{"compound": "hexagonal K3Bi", "space_group": "P63/mmc", "system": "(0001) surface, 16.3 Å film", "method": "HSE06 hybrid DFT", "surface energy [J/m²]": 0.2}
{"compound": "Mo2GaB", "space_group": "P63/mmc", "system": "(11-20) surface, 7.7 Å film", "method": "GGA-PBEsol", "surface energy [J/m²]": 3.0}